First-principles data

B3LYP-D4/C-PCM with 12 explicit outer waters predicts that aqueous [CeO(C2H5NO2)(H2O)5]²⁺ (pentagonal bipyramidal, singlet, ligand bound by 1 carboxyl O, protonated at amine N; ligand, in any protonation state: glycinate) (remark: a species may have a lower form) has a mean bond length from Ce to the ligand's carboxyl O of 2.372 Å, a mean bond length from Ce to oxo of 1.873 Å, a mean bond length from Ce to water of 2.562 Å, a number of hydrogen bonds donated to the outer waters of 11 and a number of hydrogen bonds accepted from the outer waters of 5.